Task: estimate the r²SCAN result for Sc4Rh2PdCu in R-3m.
Answer: mean atoms-in-molecules (AIM) charge on Sc 1.56 e, mean atoms-in-molecules (AIM) charge on Rh -1.86 e, mean atoms-in-molecules (AIM) charge on Pd -1.48 e and mean atoms-in-molecules (AIM) charge on Cu -1.04 e

Q: What does r²SCAN give for rhombohedral AuPt in R-3m?
A: The mean atoms-in-molecules (AIM) charge on Pt is -0.03 e and the mean atoms-in-molecules (AIM) charge on Au is 0.03 e.

Task: estimate the r²SCAN result for monoclinic Ba6Sr3Zn in P21/m.
Answer: mean atoms-in-molecules (AIM) charge on Ba 0.34 e, mean atoms-in-molecules (AIM) charge on Sr -0.11 e and mean atoms-in-molecules (AIM) charge on Zn -1.70 e

Task: estimate the r²SCAN+U result for triclinic F11Ni6O in P1.
Answer: mean atoms-in-molecules (AIM) charge on Ni 1.51 e, mean atoms-in-molecules (AIM) charge on O -0.78 e and mean atoms-in-molecules (AIM) charge on F -0.75 e

Task: estimate the r²SCAN+rVV10 result for monoclinic Ba8Pt2Rh in C2/m.
Answer: mean atoms-in-molecules (AIM) charge on Ba 0.68 e, mean atoms-in-molecules (AIM) charge on Rh -1.80 e and mean atoms-in-molecules (AIM) charge on Pt -1.81 e

Q: What does r²SCAN give for orthorhombic AlGa5Sc2 in Pbam?
A: The mean atoms-in-molecules (AIM) charge on Sc is 1.38 e, the mean atoms-in-molecules (AIM) charge on Ga is -0.61 e and the mean atoms-in-molecules (AIM) charge on Al is 0.32 e.

Task: estimate the r²SCAN+rVV10 result for orthorhombic As7Rb4Zn7 in Cmcm.
Answer: mean atoms-in-molecules (AIM) charge on Rb 0.76 e, mean atoms-in-molecules (AIM) charge on Zn 0.52 e and mean atoms-in-molecules (AIM) charge on As -0.95 e

Q: What does r²SCAN give for tetragonal Ag2RuZn5 in I4/mmm?
A: The mean atoms-in-molecules (AIM) charge on Ru is -0.57 e, the mean atoms-in-molecules (AIM) charge on Ag is -0.23 e and the mean atoms-in-molecules (AIM) charge on Zn is 0.20 e.

Task: estimate the r²SCAN result for hexagonal As3ZnZr5 in P63/mcm.
Answer: mean atoms-in-molecules (AIM) charge on Zr 1.19 e, mean atoms-in-molecules (AIM) charge on Zn -0.99 e and mean atoms-in-molecules (AIM) charge on As -1.66 e

Q: What does r²SCAN give for tetragonal AlGa8Y2 in P4/mmm?
A: The mean atoms-in-molecules (AIM) charge on Y is 1.52 e, the mean atoms-in-molecules (AIM) charge on Ga is -0.57 e and the mean atoms-in-molecules (AIM) charge on Al is 1.51 e.

Task: estimate the r²SCAN+rVV10 result for orthorhombic I6PbTl4 in Pbam.
Answer: mean atoms-in-molecules (AIM) charge on Tl 0.59 e, mean atoms-in-molecules (AIM) charge on Pb 1.00 e and mean atoms-in-molecules (AIM) charge on I -0.56 e

Task: estimate the r²SCAN result for orthorhombic RhSc2Zr in Imm2.
Answer: mean atoms-in-molecules (AIM) charge on Sc 1.26 e, mean atoms-in-molecules (AIM) charge on Zr 0.00 e and mean atoms-in-molecules (AIM) charge on Rh -2.52 e

Task: estimate the r²SCAN result for Zr4Rh7Ge6 in Im-3m.
Answer: mean atoms-in-molecules (AIM) charge on Zr 1.76 e, mean atoms-in-molecules (AIM) charge on Rh -0.82 e and mean atoms-in-molecules (AIM) charge on Ge -0.22 e

Q: What does r²SCAN+U give for MgMn5Ti(PO4)6 in P1?
A: The mean atoms-in-molecules (AIM) charge on Mg is 1.79 e, the mean atoms-in-molecules (AIM) charge on Mn is 1.72 e, the mean atoms-in-molecules (AIM) charge on Ti is 2.46 e, the mean atoms-in-molecules (AIM) charge on P is 3.89 e and the mean atoms-in-molecules (AIM) charge on O is -1.51 e.

Task: estimate the r²SCAN result for rhombohedral Li4S8Ti3 in R-3m.
Answer: mean atoms-in-molecules (AIM) charge on Li 0.89 e, mean atoms-in-molecules (AIM) charge on Ti 1.90 e and mean atoms-in-molecules (AIM) charge on S -1.16 e

Q: What does r²SCAN give for rhombohedral Co2Y2Zn15 in R-3m?
A: The mean atoms-in-molecules (AIM) charge on Y is 1.65 e, the mean atoms-in-molecules (AIM) charge on Co is -0.18 e and the mean atoms-in-molecules (AIM) charge on Zn is -0.20 e.